DFT results

cubic MoSTe [F-43m, #216]; DFT (PBEsol); volume 22 Å³ per atom
orthorhombic InAl2Bi3 [Imm2, #44], constrained to the InAl2Sb3 lattice; SOGGA11-X; calculated band gap 1.5 eV
monoclinic Mo3S4SeTe [Cm, #8]; r2SCAN+D3(BJ); mean electron mass 0.64 electron masses
SrZn2TeO6 [R-3]; HSE06 hybrid DFT (remark: doubtful); hole mass (harmonic mean over directions) 2.494 m_e
tetragonal CuInGeS4 [I-4, #82], +3% (100) biaxial strain, out-of-plane dimension fixed; r2SCAN meta-GGA; energy relative to the unstrained cell 12.13 meV/atom; mean in-plane stress, positive in tension 2.730 GPa
tetragonal BaSb2O6 [P4/mmm, #123], (001) biaxial strain, ε = +2%; MS1; density of states within about 0.2 eV of the Fermi level 0.256 states/eV per atom; energy relative to the unstrained cell 10.20 meV/atom; mean in-plane stress, positive in tension 5.747 GPa
Ta3NbNi4Ga4 [P-43m]; DFT (PBEsol); bulk modulus 181 GPa
trigonal RhPtNiAl3 [P3m1, #156]; DFT (PBEsol); energy of formation -0.9 eV per atom
rhombohedral In2Ga5N7 [R3m, #160]; r2SCAN meta-GGA; mean electron mass 0.12 electron masses
orthorhombic Ru3AuAl4 [Pmmm, #47]; HSEsol; density of states within about 0.2 eV of the Fermi level 0.156 states/eV per atom
Nb2VCN2 [Cm]; PET-OMat-S (machine-learned potential); energy of formation -0.8 eV per atom
tetragonal Nb2VSi2 [P4/mbm, #127]; HSE06 hybrid DFT (remark: doubtful: it includes the strain energy of another functional's geometry); energy of formation -0.7 eV per atom
rhombohedral Ga3Al2N3P2 [R3m, #160]; DFT (PBEsol); lowest optical phonon at the zone centre (negative if imaginary) 61.40 cm⁻¹
monoclinic LuTaO4 [C2/m, #12]; PET-OMat-S+D3(BJ) (machine-learned potential); bulk modulus 162 GPa
orthorhombic CsClF2 [Pnnm, #58]; DFT (PBEsol); mean electronic relative permittivity 2.252; long-wavelength refractive index (mean over directions) 1.501
monoclinic Lu2BiAsO8 [C2, #5]; r2SCAN meta-GGA; static permittivity 18
trigonal TiSeTe [P3m1, #156]; rVV10; lowest optical phonon at the zone centre (negative if imaginary) 99.80 cm⁻¹
hexagonal Li3P, at a pressure of 6 GPa; DFT (PBEsol); calculated band gap 0.4 eV
trigonal LaMgNi2Ga2 [P-3m1, #164]; HSEsol; volume 18 Å³ per atom
orthorhombic Ga3Al2As4Sb [Imm2, #44]; HSE06 hybrid DFT; calculated band gap 1.3 eV
orthorhombic Ga5P3As2 [Imm2, #44]; r2SCAN meta-GGA; energy of formation -0.5 eV per atom
tetragonal Y2NiMg [P4/mmm, #123]; DFT (PBEsol); volume 23 Å³ per atom
γ'-MoC [P63/mmc, #194], at a pressure of 12 GPa; r2SCAN meta-GGA; lowest optical phonon at the zone centre (negative if imaginary) 154.2 cm⁻¹
trigonal InB2AsSb2 [P3m1, #156]; MACE-MPA-0 (machine-learned potential); lowest optical phonon at the zone centre (negative if imaginary) 23.01 cm⁻¹
monoclinic K2Cd2OSe2 [C2/m, #12], (010) biaxial strain, ε = +1.5%; HSE06 hybrid DFT; calculated band gap 2.2 eV
rhombohedral KRhSSe [R3m, #160]; N12; lowest optical phonon at the zone centre (negative if imaginary) 96.87 cm⁻¹
hexagonal Au3Zn [P-6m2, #187]; HSE12s; calculated band gap 0.0 eV
MgZn2Se3 [Cm]; optB88-vdW; calculated band gap 1.4 eV
BaNi2P2 [I4/mmm], +2.4% biaxial strain in the (001) plane; vdW-DF3-opt1; density of states within about 0.2 eV of the Fermi level 0.709 states/eV per atom; energy relative to the unstrained cell 6.473 meV/atom; mean in-plane stress, positive in tension 2.582 GPa
VGeO4 [I-4], -3% uniaxial strain along [001], other dimensions held; HSE06 hybrid DFT (remark: without LO-TO splitting); top optical phonon 962 cm⁻¹
trigonal MgCd3S4 [P3m1, #156], +1.5% [0001] uniaxial strain; DFT-LDA; energy relative to the unstrained cell 1.036 meV/atom; uniaxial stress, positive in tension 1.032 GPa
hexagonal BaIn2P2 [P63/mmc, #194]; DFT-LDA; energy of formation -0.7 eV per atom